Computed values

formula, system, functional, mean distance from P to 4 N neighbours (for the defect's P) [Å], mean distance from B to 3 N neighbours (for the defect's B) [Å]
β-trisilicon tetranitride, "complex of a B atom occupying a Si lattice site and a P atom occupying a Si lattice site, charge state 0, C1 symmetry", RPBE at r2SCAN's lattice, 1.671, 1.586